DFT results

At the DFT-r2SCAN level, a sheet of WTe2 [P-6m2] (1 layer) shows an ionization potential (IP) of 4.83 eV.